Computed values

Formula  Space group  Case  Theory  Defect formation energy [eV]
La₂Pd₃AgGe₄  No. 115  neutral Ge antisite on the Pd site (5-fold site), relative to the pure elements, supercell of 30 atoms  GGA-PBEsol  0.9